First-principles data

DFT-PBE run on ordered GeSe1.5S0.5 (space group C2) (remark: doubtful: it includes the strain energy of another functional's geometry) finished: ΔH_mix relative to GeSe2 (I-42d) and GeS2 (I-42d) = 1.994 meV/atom